Calculated properties

At the HISS level, V_O near the a-HfO2/a-InGa3Zn2O8 interface (2.6 Å into the amorphous InGa3Zn2O8 from interface 2, at a site bonded to 1 Ga + 1 In + 1 Zn, Fermi level at the VBM of amorphous InGa3Zn2O8, against O2 molecules) (remark: one site in one model; not checked against measurements) shows a formation energy of the +1 charge state of 1.43 eV and a formation energy of the 0 charge state of 4.41 eV.

According to optB88-vdW//rev-vdW-DF2, Mo(N(CH3)2) on the Mo(321) surface (remark: the same calculation in rev-vdW-DF2 missed its lab check) has a formation energy ΔE_f with respect to solid molybdenum and gaseous CH4, NH3 and H2 of 0.83 eV.